Compound & Symmetry & System & Method & Remark & Transition level above valence band (+3/+2) [eV] & Transition level below conduction band (+3/+2) [eV] \\
\hline
hexagonal gallium(III) nitride & - & complex of a Fe dopant on a Ga site and a vacant N site, total spin moment of 5 μB in the +3 charge state and 4 μB in the +2 charge state, with a metastable structure in the +3 charge state & DD-r2SCAN & - & 0.13 & 3.56 \\
monoclinic ZrO2 & P21/c & As on O's site, on the O site with 3 Zr neighbours at a mean 2.09 Å, net spin 0 μB at charge +3 and 1 μB at charge +2, in a metastable form at charge +3 & DD-r2SCAN & it has rearranged away from the named sites; one charge is never the lowest (negative U) & 3.22 & 2.79 \\